Calculated properties

Pt(CH2CHCH2)2 + N2O → PtO(CH2CHCH2)2 + N2 (O transfer, gas phase); transition-state theory with Eckart tunneling on PW6B95-D3(BJ)//ωB97X-D3(BJ) (remark: the same calculation in ωB97M-V missed its lab check on rates; a far lower saddle may exist); log10 of the high-pressure-limit rate constant (cm³ molecule⁻¹ s⁻¹) at 100 °C -40.2; log10 of the high-pressure-limit rate constant (cm³ molecule⁻¹ s⁻¹) at 200 °C -34.3; log10 of the high-pressure-limit rate constant (cm³ molecule⁻¹ s⁻¹) at 300 °C -30.4; log10 of the high-pressure-limit rate constant (cm³ molecule⁻¹ s⁻¹) at 400 °C -27.6
gas-phase protolysis of dicarbonyl(cyclopentadienyl)rhodium(I) with PH3 to Rh(PH2)(CO)2 + CpH; transition-state theory with Eckart tunneling on PW6B95-D3(BJ)//ωB97X-D3(BJ) (remark: the same calculation in ωB97M-V missed its lab check on rates); log10 of the high-pressure-limit rate constant (cm³ molecule⁻¹ s⁻¹) at 100 °C -28.2; log10 of the high-pressure-limit rate constant (cm³ molecule⁻¹ s⁻¹) at 200 °C -25.1; log10 of the high-pressure-limit rate constant (cm³ molecule⁻¹ s⁻¹) at 300 °C -23.1; log10 of the high-pressure-limit rate constant (cm³ molecule⁻¹ s⁻¹) at 400 °C -21.7
the gas-phase protolysis TaCl3I2 + HI → TaCl2I3 + HCl; transition-state theory with Eckart tunneling on PBE0-D3(BJ)//ωB97X-D3(BJ) (remark: the same calculation in ωB97M-V missed its lab check on rates); log10 of the high-pressure-limit rate constant (cm³ molecule⁻¹ s⁻¹) at 100 °C -16.4; log10 of the high-pressure-limit rate constant (cm³ molecule⁻¹ s⁻¹) at 200 °C -15.9; log10 of the high-pressure-limit rate constant (cm³ molecule⁻¹ s⁻¹) at 300 °C -15.5; log10 of the high-pressure-limit rate constant (cm³ molecule⁻¹ s⁻¹) at 400 °C -15.2
gas-phase reaction Ir(acac)(cod) + SiH2Cl2 → Ir(SiH2Cl)(acac)(cod)Cl, acac: acetylacetonate, cod: 1,5-cyclooctadiene; transition-state theory with Eckart tunneling on r²SCAN-D4//ωB97X-D3(BJ) (remark: the same calculation in ωB97M-V missed its lab check on rates; may be far slower at low pressure); log10 of the high-pressure-limit rate constant (cm³ molecule⁻¹ s⁻¹) at 100 °C -20.8; log10 of the high-pressure-limit rate constant (cm³ molecule⁻¹ s⁻¹) at 200 °C -19.8; log10 of the high-pressure-limit rate constant (cm³ molecule⁻¹ s⁻¹) at 300 °C -19.1; log10 of the high-pressure-limit rate constant (cm³ molecule⁻¹ s⁻¹) at 400 °C -18.6
the gas-phase ligand exchange WOF4 + SiCl4 → WOClF3 + SiCl3F; transition-state theory with Eckart tunneling on r²SCAN-D4//ωB97X-D3(BJ) (remark: not checked against measurements; part of the path wasn't followed, so the barrier may be higher); log10 of the high-pressure-limit rate constant (cm³ molecule⁻¹ s⁻¹) at 100 °C -25.3; log10 of the high-pressure-limit rate constant (cm³ molecule⁻¹ s⁻¹) at 200 °C -23.1; log10 of the high-pressure-limit rate constant (cm³ molecule⁻¹ s⁻¹) at 300 °C -21.6; log10 of the high-pressure-limit rate constant (cm³ molecule⁻¹ s⁻¹) at 400 °C -20.6
vapor-phase ligand metathesis of MoHCl3 with SiH4 giving MoH2Cl2 and SiH3Cl; transition-state theory with Eckart tunneling on CCSD(T)//ωB97X-D3(BJ) (remark: not checked against measurements; its basis overbinds saddles with such heavy atoms, so the barrier is probably too low); log10 of the high-pressure-limit rate constant (cm³ molecule⁻¹ s⁻¹) at 100 °C -25.9; log10 of the high-pressure-limit rate constant (cm³ molecule⁻¹ s⁻¹) at 200 °C -23.2; log10 of the high-pressure-limit rate constant (cm³ molecule⁻¹ s⁻¹) at 300 °C -21.4; log10 of the high-pressure-limit rate constant (cm³ molecule⁻¹ s⁻¹) at 400 °C -20.1
vapor-phase ligand metathesis of W(CH3)6 with Si2H6 giving WH(CH3)5 and CH3SiH2SiH3; transition-state theory with Eckart tunneling on r²SCAN-D4//ωB97X-D3(BJ) (remark: not checked against measurements); log10 of the high-pressure-limit rate constant (cm³ molecule⁻¹ s⁻¹) at 100 °C -24.5; log10 of the high-pressure-limit rate constant (cm³ molecule⁻¹ s⁻¹) at 200 °C -22.7; log10 of the high-pressure-limit rate constant (cm³ molecule⁻¹ s⁻¹) at 300 °C -21.5; log10 of the high-pressure-limit rate constant (cm³ molecule⁻¹ s⁻¹) at 400 °C -20.7
gas-phase proton-transfer reaction SiBr4 + H2O2 → SiBr3OOH + HBr; transition-state theory with Eckart tunneling on r²SCAN-D4//ωB97X-D3(BJ) (remark: the same calculation in ωB97M-V missed its lab check on rates); log10 of the high-pressure-limit rate constant (cm³ molecule⁻¹ s⁻¹) at 100 °C -24.6; log10 of the high-pressure-limit rate constant (cm³ molecule⁻¹ s⁻¹) at 200 °C -22.4; log10 of the high-pressure-limit rate constant (cm³ molecule⁻¹ s⁻¹) at 300 °C -20.8; log10 of the high-pressure-limit rate constant (cm³ molecule⁻¹ s⁻¹) at 400 °C -19.7
gas-phase protolysis Sc(MeCp)3 + HCOOH → Sc(HCOO)(MeCp)2 + MeCpH, MeCpH: 1-methylcyclopentadiene; transition-state theory with Eckart tunneling on PW6B95-D3(BJ)//ωB97X-D3(BJ) (remark: the same calculation in ωB97M-V missed its lab check on rates; overstated, as the saddle lies below the reactants); log10 of the high-pressure-limit rate constant (cm³ molecule⁻¹ s⁻¹) at 100 °C -10.8; log10 of the high-pressure-limit rate constant (cm³ molecule⁻¹ s⁻¹) at 200 °C -11.7; log10 of the high-pressure-limit rate constant (cm³ molecule⁻¹ s⁻¹) at 300 °C -12.2; log10 of the high-pressure-limit rate constant (cm³ molecule⁻¹ s⁻¹) at 400 °C -12.6
the gas-phase silylation SiF4 + Si2Cl6 → SiCl3SiF3 + SiCl3F; transition-state theory with Eckart tunneling on ωB97M-V//ωB97X-D3(BJ) (remark: not checked against measurements); log10 of the high-pressure-limit rate constant (cm³ molecule⁻¹ s⁻¹) at 100 °C -55.6; log10 of the high-pressure-limit rate constant (cm³ molecule⁻¹ s⁻¹) at 200 °C -46.9; log10 of the high-pressure-limit rate constant (cm³ molecule⁻¹ s⁻¹) at 300 °C -41.2; log10 of the high-pressure-limit rate constant (cm³ molecule⁻¹ s⁻¹) at 400 °C -37.1
gas-phase protolysis Sc(Me-amd)Cp2 + CH3OH → Sc(Me-amd)(CH3O)Cp + CpH, Me-amd: N,N'-dimethylacetamidinate; transition-state theory with Eckart tunneling on r²SCAN-D4//ωB97X-D3(BJ) (remark: the same calculation in ωB97M-V missed its lab check on rates); log10 of the high-pressure-limit rate constant (cm³ molecule⁻¹ s⁻¹) at 100 °C -18.8; log10 of the high-pressure-limit rate constant (cm³ molecule⁻¹ s⁻¹) at 200 °C -18.1; log10 of the high-pressure-limit rate constant (cm³ molecule⁻¹ s⁻¹) at 300 °C -17.5; log10 of the high-pressure-limit rate constant (cm³ molecule⁻¹ s⁻¹) at 400 °C -17.1
gas-phase proton-transfer reaction SiCl(CH3)3 + HBr → SiBr(CH3)3 + HCl; transition-state theory with Eckart tunneling on PW6B95-D3(BJ)//ωB97X-D3(BJ) (remark: the same calculation in ωB97M-V missed its lab check on rates); log10 of the high-pressure-limit rate constant (cm³ molecule⁻¹ s⁻¹) at 100 °C -33.1; log10 of the high-pressure-limit rate constant (cm³ molecule⁻¹ s⁻¹) at 200 °C -28.8; log10 of the high-pressure-limit rate constant (cm³ molecule⁻¹ s⁻¹) at 300 °C -26.0; log10 of the high-pressure-limit rate constant (cm³ molecule⁻¹ s⁻¹) at 400 °C -24.1
vapor-phase ligand metathesis of MoO2F2 with SiCl4 giving MoO2ClF and SiCl3F; transition-state theory with Eckart tunneling on PBE0-D3(BJ)//ωB97X-D3(BJ) (remark: not checked against measurements); log10 of the high-pressure-limit rate constant (cm³ molecule⁻¹ s⁻¹) at 100 °C -24.1; log10 of the high-pressure-limit rate constant (cm³ molecule⁻¹ s⁻¹) at 200 °C -22.1; log10 of the high-pressure-limit rate constant (cm³ molecule⁻¹ s⁻¹) at 300 °C -20.8; log10 of the high-pressure-limit rate constant (cm³ molecule⁻¹ s⁻¹) at 400 °C -19.9
bimolecular gas-phase abstraction step GeH3 + SiH2Cl2 → GeH3Cl + SiH2Cl; transition-state theory with Eckart tunneling on PW6B95-D3(BJ)//ωB97X-D3(BJ); log10 of the high-pressure-limit rate constant (cm³ molecule⁻¹ s⁻¹) at 100 °C -24.9; log10 of the high-pressure-limit rate constant (cm³ molecule⁻¹ s⁻¹) at 200 °C -22.4; log10 of the high-pressure-limit rate constant (cm³ molecule⁻¹ s⁻¹) at 300 °C -20.8; log10 of the high-pressure-limit rate constant (cm³ molecule⁻¹ s⁻¹) at 400 °C -19.6
gas-phase proton-transfer reaction Al(C2H5)2F + HF → Al(C2H5)F2 + C2H6; transition-state theory with Eckart tunneling on PBE0-D3(BJ)//ωB97X-D3(BJ) (remark: the same calculation in ωB97M-V missed its lab check on rates; overstated, as the saddle lies below the reactants); log10 of the high-pressure-limit rate constant (cm³ molecule⁻¹ s⁻¹) at 100 °C -10.1; log10 of the high-pressure-limit rate constant (cm³ molecule⁻¹ s⁻¹) at 200 °C -10.7; log10 of the high-pressure-limit rate constant (cm³ molecule⁻¹ s⁻¹) at 300 °C -11.1; log10 of the high-pressure-limit rate constant (cm³ molecule⁻¹ s⁻¹) at 400 °C -11.4
bimolecular gas-phase addition step BCl3 + CrO2Cl2 → CrO(BCl2O)Cl3; transition-state theory with Eckart tunneling on CCSD(T)//ωB97X-D3(BJ) (remark: not checked against measurements; part of the path wasn't followed, so the barrier may be higher; may be far slower at low pressure; its basis overbinds saddles with such heavy atoms, so the barrier is probably too low); log10 of the high-pressure-limit rate constant (cm³ molecule⁻¹ s⁻¹) at 100 °C -25.4; log10 of the high-pressure-limit rate constant (cm³ molecule⁻¹ s⁻¹) at 200 °C -23.2; log10 of the high-pressure-limit rate constant (cm³ molecule⁻¹ s⁻¹) at 300 °C -21.8; log10 of the high-pressure-limit rate constant (cm³ molecule⁻¹ s⁻¹) at 400 °C -20.8